Calculated properties

V$_\text{Al}$ in Al$_5$W (space group P6$_3$22, No. 182) was studied in DFT (r2SCAN) (remark: not checked against measurements), where its pressure derivative of the migration enthalpy, ∂H$_m$/∂p, for jumps within the basal plane equals 1.9 Å3, its Vineyard prefactor of the jump rate, basal-plane hop equals 4.6 THz and its absolute value of the imaginary vibrational frequency at the transition state for diffusion within the basal plane equals 3.3 THz.
V$_\text{Al}$ in AlAu (space group P2$_1$/m, No. 11) (β = 92°) was studied in DFT (r2SCAN) (remark: not checked against measurements; the path runs obliquely to this direction), where its migration volume across (001) equals 4.8 Å3, its Vineyard attempt frequency across (001) equals 7.4 THz and its ν$_{imag}$ at the saddle point, in magnitude, across (001) equals 1.5 THz.
Si vacancy in PdSi (space group Pnma) was studied in DFT (r2SCAN) (remark: not checked against measurements), where its migration volume along c equals 4.8 Å3, its Vineyard prefactor of the jump rate, c-axis hop equals 6.0 THz and its magnitude of the imaginary frequency at the saddle point along c equals 2.7 THz.
Within DFT (r2SCAN), Pt$_\text{i}$ in AlPt (space group P2$_1$3, No. 198) (remark: not checked against measurements) is found to have an activation volume for migration of -0.9 Å3, a Vineyard prefactor of 8.7 THz and an imaginary mode frequency at the transition state (absolute value) of 1.3 THz.
V_Al-V_Sc divacancy in Al$_2$Sc (space group Fd-3m, No. 227) was studied in DFT (r2SCAN) (remark: not checked against measurements), where its activation volume for migration equals 1.8 Å3, its Vineyard prefactor equals 5.6 THz and its imaginary mode frequency at the transition state (absolute value) equals 2.3 THz.
Within DFT (r2SCAN), v$_\text{Si}$ in Rh$_2$Si (space group Pnma, No. 62) (remark: not checked against measurements; a lower path may exist) is found to have a migration volume along c of 7.5 Å3, a Vineyard prefactor of the jump rate, c-axis hop of 13 THz and a magnitude of the imaginary frequency at the saddle point along c of 6.4 THz.
Within DFT (r2SCAN), substitutional Hf on the Si sublattice paired with a single Si vacancy in hafnium disilicide (space group Cmcm, No. 63) (remark: not checked against measurements) is found to have a migration volume along a of 10.4 Å3, a Vineyard attempt frequency along a of 0.56 THz and an absolute value of the saddle-point imaginary phonon frequency for diffusion along a of 3.7 THz.
Within DFT (r2SCAN), Al$_\text{i}$ in Al$_3$Hf (space group I4/mmm, No. 139) (D0_22 structure) (remark: not checked against measurements) is found to have a pressure derivative of the migration enthalpy, ∂H$_m$/∂p, for jumps within the basal plane of 4.2 Å3, a Vineyard prefactor of the jump rate, basal-plane hop of 2.7 THz and an absolute value of the imaginary vibrational frequency at the transition state for diffusion within the basal plane of 3.7 THz.
Within DFT (r2SCAN), interstitial Si in Ru2Si (space group Pnma) (remark: not checked against measurements; a lower path may exist) is found to have a migration volume along a of -0.1 Å3, a Vineyard attempt frequency along a of 9.1 THz and an absolute value of the saddle-point imaginary phonon frequency for diffusion along a of 1.9 THz.
Al-Zr divacancy in Al3Zr (space group I4/mmm) (D023 structure) was studied in DFT (r2SCAN) (remark: not checked against measurements; a lower path may exist), where its migration volume along c equals 2.2 Å3, its Vineyard prefactor of the jump rate, c-axis hop equals 270 THz and its magnitude of the imaginary frequency at the saddle point along c equals 2.3 THz.
Within DFT (r2SCAN), interstitial Cu in Cu2Al3 (space group P-3m1) (remark: not checked against measurements) is found to have a pressure derivative of the migration enthalpy, ∂H$_m$/∂p, for jumps within the basal plane of 4.2 Å3, a Vineyard prefactor of the jump rate, basal-plane hop of 4.5 THz and an absolute value of the imaginary vibrational frequency at the transition state for diffusion within the basal plane of 1.7 THz.
Within DFT (r2SCAN), substitutional Rh on the Si sublattice paired with a single Si vacancy in rhodium monosilicide (space group Pnma, No. 62) (remark: not checked against measurements; a lower path may exist) is found to have a migration volume along c of 1.7 Å3, a Vineyard prefactor of the jump rate, c-axis hop of 13 THz and a magnitude of the imaginary frequency at the saddle point along c of 5.5 THz.
Within DFT (r2SCAN), Ti-Si divacancy in Ti5Si3 (space group P63/mcm) (remark: not checked against measurements; uses lower magnetic states in which it wasn't relaxed) is found to have a migration volume along c of -3.6 Å3, a Vineyard prefactor of the jump rate, c-axis hop of 30 THz and a magnitude of the imaginary frequency at the saddle point along c of 4.6 THz.
Within DFT (r2SCAN), Co on Si's site paired with one Si vacancy in CoSi2 (space group Fm-3m) (remark: not checked against measurements; its lowest form is 2 × Si vacancy plus Co interstitial; a lower path may exist) is found to have an activation volume for migration of 5.5 Å3 and an imaginary mode frequency at the transition state (absolute value) of 3.6 THz.
Substitutional Al on the Pt sublattice paired with a single Pt vacancy in platinum dialuminide (space group Fm-3m, No. 225) was studied in DFT (r2SCAN) (remark: not checked against measurements; a lower path may exist), where its activation volume for migration equals -0.7 Å3, its Vineyard prefactor equals 16 THz and its imaginary mode frequency at the transition state (absolute value) equals 1.1 THz.
Within DFT (r2SCAN), interstitial Al in Al8Mo3 (space group C2/m) (cell with β = 101°) (remark: not checked against measurements) is found to have a migration volume along a of 1.2 Å3, a Vineyard attempt frequency along a of 3.2 THz and an absolute value of the saddle-point imaginary phonon frequency for diffusion along a of 3.5 THz.
Within DFT (r2SCAN), V_Al-V_Sc divacancy in scandium trialuminide (space group Pm-3m, No. 221) (remark: not checked against measurements; a lower path may exist) is found to have an activation volume for migration of 4.4 Å3, a Vineyard prefactor of 30 THz and an imaginary mode frequency at the transition state (absolute value) of 3.4 THz.
V$_\text{Re}$ in AlRe$_2$ (space group I4/mmm, No. 139) was studied in DFT (r2SCAN) (remark: not checked against measurements; the path's top is no true saddle, so the barrier is a little low), where its pressure derivative of the migration enthalpy, ∂H$_m$/∂p, for jumps within the basal plane equals 3.4 Å3.
V_Zr-V_Si divacancy in zirconium monosilicide (space group Cmcm, No. 63) was studied in DFT (r2SCAN) (remark: not checked against measurements), where its migration volume along c equals -3.8 Å3, its Vineyard prefactor of the jump rate, c-axis hop equals 130 THz and its magnitude of the imaginary frequency at the saddle point along c equals 2.3 THz.
V_Pd-V_Al divacancy in Al$_3$Pd$_2$ (space group P-3m1, No. 164) was studied in DFT (r2SCAN) (remark: not checked against measurements; a lower path may exist), where its migration volume along c equals -8.4 Å3 and its magnitude of the imaginary frequency at the saddle point along c equals 0.6 THz.
Al on Pt's site paired with one Pt vacancy in Pt2Al3 (space group P-3m1) was studied in DFT (r2SCAN) (remark: not checked against measurements; a lower path may exist), where its migration volume along c equals 9.8 Å3, its Vineyard prefactor of the jump rate, c-axis hop equals 4.0 THz and its magnitude of the imaginary frequency at the saddle point along c equals 3.1 THz.
Substitutional Zr on the Al sublattice paired with a single Al vacancy in AlZr (space group Cmcm, No. 63) was studied in DFT (r2SCAN) (remark: not checked against measurements; uses lower magnetic states in which it wasn't relaxed), where its migration volume along a equals 5.1 Å3, its Vineyard attempt frequency along a equals 9.3 THz and its absolute value of the saddle-point imaginary phonon frequency for diffusion along a equals 3.9 THz.
Hf$_\text{i}$ in hafnium monosilicide (space group Pnma, No. 62) was studied in DFT (r2SCAN) (remark: not checked against measurements; its lowest form is Hf on Si's site plus Si interstitial; a lower path may exist), where its migration volume along a equals -0.8 Å3, its Vineyard attempt frequency along a equals 8.1 THz and its absolute value of the saddle-point imaginary phonon frequency for diffusion along a equals 1.6 THz.
Within DFT (r2SCAN), Y-Si divacancy in YSi (space group Cmcm) (remark: not checked against measurements; a lower path may exist; uses lower magnetic states in which it wasn't relaxed) is found to have a migration volume along c of -3.2 Å3, a Vineyard prefactor of the jump rate, c-axis hop of 34 THz and a magnitude of the imaginary frequency at the saddle point along c of 1.6 THz.
V$_\text{Al}$ in Al$_2$Lu (space group Fd-3m, No. 227) was studied in DFT (r2SCAN) (remark: not checked against measurements), where its activation volume for migration equals 2.1 Å3, its Vineyard prefactor equals 8.1 THz and its imaginary mode frequency at the transition state (absolute value) equals 4.2 THz.
Within DFT (r2SCAN), Ca$_\text{i}$ in Al$_4$Ca (space group I4/mmm, No. 139) (remark: not checked against measurements; a lower path may exist) is found to have a pressure derivative of the migration enthalpy, ∂H$_m$/∂p, for jumps within the basal plane of 5.8 Å3, a Vineyard prefactor of the jump rate, basal-plane hop of 26 THz and an absolute value of the imaginary vibrational frequency at the transition state for diffusion within the basal plane of 1.8 THz.
Interstitial Ta in Ta2Si (space group I4/mcm) was studied in DFT (r2SCAN) (remark: not checked against measurements; its lowest form is Ta on Si's site plus Si interstitial), where its pressure derivative of the migration enthalpy, ∂H$_m$/∂p, for jumps within the basal plane equals -1.3 Å3, its Vineyard prefactor of the jump rate, basal-plane hop equals 10 THz and its absolute value of the imaginary vibrational frequency at the transition state for diffusion within the basal plane equals 1.9 THz.
Interstitial Si in W5Si3 (space group I4/mcm) was studied in DFT (r2SCAN) (remark: not checked against measurements), where its migration volume along c equals -0.6 Å3, its Vineyard prefactor of the jump rate, c-axis hop equals 5.1 THz and its magnitude of the imaginary frequency at the saddle point along c equals 0.8 THz.
Within DFT (r2SCAN), Ti$_\text{i}$ in titanium disilicide (space group Fddd, No. 70) (a < b < c) (remark: not checked against measurements) is found to have a migration volume along a of 1.4 Å3, a Vineyard attempt frequency along a of 30 THz and an absolute value of the saddle-point imaginary phonon frequency for diffusion along a of 2.1 THz.
Within DFT (r2SCAN), substitutional Ti on the Si sublattice paired with a single Si vacancy in titanium monosilicide (space group Pnma, No. 62) (remark: not checked against measurements; a lower path may exist; uses lower magnetic states in which it wasn't relaxed) is found to have a migration volume along a of 9.7 Å3, a Vineyard attempt frequency along a of 6.4 THz and an absolute value of the saddle-point imaginary phonon frequency for diffusion along a of 3.2 THz.
Within DFT (r2SCAN), v$_\text{Si}$ in dizirconium silicide (space group I4/mcm, No. 140) (remark: not checked against measurements) is found to have a migration volume along c of 3.3 Å3, a Vineyard prefactor of the jump rate, c-axis hop of 22 THz and a magnitude of the imaginary frequency at the saddle point along c of 5.4 THz.
Within DFT (r2SCAN), v$_\text{Al}$ in niobium trialuminide (space group I4/mmm, No. 139) (D0_22 structure) (remark: not checked against measurements) is found to have a pressure derivative of the migration enthalpy, ∂H$_m$/∂p, for jumps within the basal plane of 1.4 Å3, a Vineyard prefactor of the jump rate, basal-plane hop of 16 THz and an absolute value of the imaginary vibrational frequency at the transition state for diffusion within the basal plane of 3.6 THz.